Simulation summary

DFT-PBEsol run on InAgPd₂Sc₄ (R-3m), neutral V_Sc (8-fold site), 32-atom cell finished: DOS within ~0.4 eV of EF = 0.792 states/eV per atom
DFT-PBEsol run on Zn₂Cd₃SeTe₄ (I-4m2) finished: V/N = 30.3 Å³ per atom